First-principles data

- Rb2Fe2O(AsO4)2 (Pnma): r²SCAN+U shifted to the HSE06 gap refractive index at long wavelengths 1.79, electronic permittivity 3.20, refractive index at 589 nm 1.84, birefringence at long wavelengths 0.052, birefringence at 589 nm 0.069, Abbe number 21